Calculated properties

Compound & Case & Functional & Remark & Thermochemical threshold energy at 0 K [eV] \\
\hline
gas-phase dissociative ionization e⁻ + Fe(CO)3(SMe2) → Fe(CO)2(SMe2)⁺ + CO + 2 e⁻ & - & B2GP-PLYP-D3(BJ)//ωB97X-D3(BJ) & not checked against measurements; a ground state's spin is unsure; spin-contaminated & 7.53 \\
gas-phase dissociative electron attachment e⁻ + AcOMe → CH3OC(O)CH2⁻ + H & parent molecule: methyl acetate & ωB97M-V//ωB97X-D3(BJ) & not checked against measurements & 2.54 \\
gas-phase dissociative electron attachment e⁻ + SiMe3(NHSiMe3) → SiMe2(NHSiMe3)⁻ + CH3 & - & r2SCAN-D4//ωB97X-D3(BJ) & not checked against measurements & 2.76 \\
gas-phase DI channel e⁻ + PtO$_{2}$ → 2e⁻ + PtO⁺ + O & - & B2GP-PLYP-D3(BJ)//ωB97X-D3(BJ) & not checked against measurements & 15.50 \\
electron-impact ion-pair formation from gas-phase BF$_{2}$Cl giving BFCl⁺ and F⁻ & - & PBE0-D3(BJ)//ωB97X-D3(BJ) & not checked against measurements & 11.79 \\
the gas-phase ion-pair formation e⁻ + MnCl(CO)2 → MnCl(CO)⁻ + CO⁺ + e⁻ & - & ωB97M-V//ωB97X-D3(BJ) & not checked against measurements; spin-contaminated & 13.73 \\
the gas-phase dissociative ionization e⁻ + CH2FCH=CH2 → CH2FCCH2⁺ + H + 2 e⁻ & parent molecule: 3-fluoropropene & r2SCAN-D4//ωB97X-D3(BJ) & - & 12.49 \\
the gas-phase ion-pair formation e⁻ + Ru(allyl)Br(CO) → Ru(allyl)(CO)⁺ + Br⁻ + e⁻ & - & PBE0-D3(BJ)//ωB97X-D3(BJ) & not checked against measurements & 7.23 \\
gas-phase dissociative ionization e⁻ + ZrMeCl → ZrCl⁺ + CH3 + 2 e⁻ & - & B2GP-PLYP-D3(BJ)//ωB97X-D3(BJ) & not checked against measurements; a ground state's spin is unsure & 9.59 \\
gas-phase ion-pair formation e⁻ + Sn(dmamp)2 → Sn(dmamp)⁺ + dmamp⁻ + e⁻ & dmamp: 1-dimethylamino-2-methyl-2-propoxo & B2GP-PLYP-D3(BJ)//ωB97X-D3(BJ) & not checked against measurements & 7.40 \\
the gas-phase dissociative ionization e⁻ + GaF3(thf) → GaF3⁺ + THF + 2 e⁻ & thf: tetrahydrofuran & r2SCAN-D4//ωB97X-D3(BJ) & not checked against measurements & 14.93 \\
gas-phase dissociative electron attachment e⁻ + SnCl3(NEtMe) → SnCl2(NEtMe) + Cl⁻ & - & r2SCAN-D4//ωB97X-D3(BJ) & not checked against measurements & -0.46 \\
electron-induced loss of a singly charged oxygen cation from gas-phase MoOCl(OH) leaving neutral MoCl(OH) and 2 free electrons & - & ωB97M-V//ωB97X-D3(BJ) & not checked against measurements & 20.38 \\
gas-phase ion-pair formation e⁻ + CHCl=CHCl → CHClCCl⁺ + H⁻ + e⁻ & parent molecule: (Z)-1,2-dichloroethylene & CCSD(T)//ωB97X-D3(BJ) & not checked against measurements & 12.64 \\
dissociative attachment process e + TaCl$_{5}$(CO) → Cl⁻ + TaCl$_{4}$(CO) in the gas phase & - & r2SCAN-D4//ωB97X-D3(BJ) & not checked against measurements & -0.07 \\
gas-phase dissociative ionization e⁻ + Mo(iPrCp)H2 → MoH2 + iPrCp⁺ (rearranged) + 2 e⁻ & - & PBE0-D3(BJ)//ωB97X-D3(BJ) & not checked against measurements & 10.37 \\